Computed values

Within DFT (r2SCAN), a vacant O site with NH introduced, near the interface of amorphous Al2O3 on amorphous InGaZnO4 (0.6 angstroms inside the Al2O3 (amorphous) from interface 1) (remark: one site in one model; a lower structure may be missing; the passivant doesn't stay bonded at the defect; not checked against measurements) is found to have a dissociation energy into the defect plus a free NH radical (positive if bound), charge +2 conserved of 0.80 eV, a NH binding energy referenced to the free radical (E_F at the valence band edge E_V of amorphous InGaZnO4, positive if favorable) of 0.80 eV, an energy released on attaching a gas-phase NH radical with E_F midway between the VBM and CBM of amorphous InGaZnO4 of 1.70 eV and a binding energy with respect to the gas-phase NH radical (positive when bound) for E_F at the conduction band edge of amorphous InGaZnO4 of 3.21 eV.
an O vacancy with an extra NH near the interface between amorphous InGaZnO4 and its amorphous SiO2 overlayer (structural model 2) (1.7 angstroms inside the SiO2 (amorphous) from interface 1) was studied in DFT (r2SCAN) (remark: one site in one model; includes a wider rearrangement of the stack; not checked against measurements), where its dissociation energy into the defect plus a free NH radical (positive if bound), charge +2 conserved equals 3.87 eV, its NH binding energy referenced to the free radical (E_F at the valence band edge E_V of amorphous InGaZnO4, positive if favorable) equals 4.23 eV and its energy released on attaching a gas-phase NH radical with E_F midway between the VBM and CBM of amorphous InGaZnO4 equals 5.74 eV.
a vacant O site with NH introduced, near the interface of amorphous HfO2 on amorphous In2O3 (5.4 angstroms inside the HfO2 (amorphous) from interface 1) was studied in DFT (r2SCAN) (remark: one site in one model; a nearby site is lower; a lower state of another sort isn't counted; a lower structure may be missing; not checked against measurements), where its binding energy with respect to the gas-phase NH radical (positive when bound) for E_F at the conduction band edge of amorphous In2O3 equals 3.77 eV.
a vacant O site with NH introduced, near the interface of amorphous HfO2 on amorphous InGaZn4O7 (0.2 angstroms inside the HfO2 (amorphous) from interface 1) was studied in hybrid DFT (HSE06) (remark: one site in one model; the defect moves or rebonds away from this site; a lower structure may be missing; not checked against measurements), where its binding energy with respect to the gas-phase NH radical (positive when bound) for E_F at the conduction band edge of amorphous InGaZn4O7 equals 2.08 eV.
a vacant O site with NH introduced, near the interface of amorphous Al2O3 on amorphous InGaZn4O7 (0.2 angstroms inside the Al2O3 (amorphous) from interface 1) was studied in DFT (r2SCAN) (remark: one site in one model; a nearby site is lower; a lower state of another sort isn't counted; the passivant doesn't stay bonded at the defect; not checked against measurements), where its dissociation energy into the defect plus a free NH radical (positive if bound), charge +1 conserved equals 4.17 eV.